When a 2D slab of TiHfTe10 [Amm2] (1 layer) is calculated with PBE+D3(BJ), the formation energy per atom is -0.26 eV atom⁻¹. We ran GGA-PBEsol on the neutral Al_i defect in tetragonal γ-lithium metaaluminate (32-atom cell, from the pure elements) and found that its E_f is 4.80 eV. When W2MoSi6 [C222] is calculated with GGA-PBEsol, the minimum optical phonon frequency ω_min at the Γ point (imaginary modes negative) is 156.0 cm⁻¹. We ran GGA-PBEsol on CdZn3Mg2O6 [Cm] and found that its mass per unit volume is 5.006 g/cm^3, its average nearest-neighbour interatomic distance is 1.987 angstrom, its lattice parameter along the a axis is 12.05 angstrom, its b-axis lattice constant is 3.302 angstrom, its cell parameter along the c axis is 7.809 angstrom and its β (conventional cell) is 104.6 degrees. We ran GGA-PBE on a (11-20) slab of Si3CGe2 [P3m1] (7.3 Å film) and found that its electronic density of states near the Fermi level (within about 0.2 eV) is 0.229 states/eV per atom. We ran r²SCAN on a (001) slab of AlAg [I4_1/amd] (12.5 Å film) and found that its electron work function is 4.59 eV. We ran GGA-PBE on a (100) slab of WTi [Cmmm] (7.8 Å film) and found that its electron work function is 3.65 eV. We ran GGA-PBE on a (111) slab of Ag3Hg [Pm-3m] (4.7 Å film) (remark: doubtful: it includes the strain energy of another functional's geometry) and found that its specific surface energy is 0.42 J/m².